Simulation summary

Calculations on the gas-phase reaction MgCp(NMe2) → MgCp + NMe2 with a collision-limit estimate on r2SCAN-D4//PBE0-D3(BJ) (remark: not checked against measurements) yield a log10 of an upper bound on the high-pressure rate constant in s⁻¹ (200 °C) of -9.9, a log10 of an upper bound on the high-pressure rate constant in s⁻¹ (300 °C) of -5.0 and a log10 of an upper bound on the high-pressure rate constant in s⁻¹ (400 °C) of -1.6.

Calculations on the gas-phase reaction NbF5(AsH3) → NbF5 + AsH3 with a collision-limit estimate on ωB97M(2)//PBE0-D3(BJ) (remark: not checked against measurements) yield a log10 of an upper bound on the high-pressure rate constant in s⁻¹ (200 °C) of 12.5.

With a collision-limit estimate on r2SCAN-D4//PBE0-D3(BJ), we obtain for the gas-phase reaction W(CO)5(CNMe) → W(CO)4(CNMe) + CO (CNMe: methyl isocyanide) (remark: not checked against measurements) a log10 of an upper bound on the high-pressure rate constant in s⁻¹ (200 °C) of -3.2, a log10 of an upper bound on the high-pressure rate constant in s⁻¹ (300 °C) of 0.6 and a log10 of an upper bound on the high-pressure rate constant in s⁻¹ (400 °C) of 3.3.

With a collision-limit estimate on ωB97M-V//PBE0-D3(BJ), we obtain for the gas-phase reaction RhCp(CO)(NCMe) → RhCp(NCMe) + CO (NCMe: acetonitrile) (remark: not checked against measurements) a log10 of an upper bound on the high-pressure rate constant in s⁻¹ (200 °C) of -2.6 and a log10 of an upper bound on the high-pressure rate constant in s⁻¹ (300 °C) of 1.2.

With a collision-limit estimate on ωB97M(2)//PBE0-D3(BJ), we obtain for the gas-phase reaction Pd(PF3)4 → Pd(PF3)3 + PF3 (remark: not checked against measurements) a log10 of an upper bound on the high-pressure rate constant in s⁻¹ (200 °C) of 9.8, a log10 of an upper bound on the high-pressure rate constant in s⁻¹ (300 °C) of 11.6 and a log10 of an upper bound on the high-pressure rate constant in s⁻¹ (400 °C) of 12.8.

Calculations on the gas-phase reaction MoCl5(NiPr2) → MoCl5 + NiPr2 with a collision-limit estimate on ωB97M-V//PBE0-D3(BJ) (remark: not checked against measurements; unsure, as CCSD(T) disagrees; spin-contaminated; at the collision or kT/h limit) yield a log10 of an upper bound on the high-pressure rate constant in s⁻¹ (300 °C) of 13.1.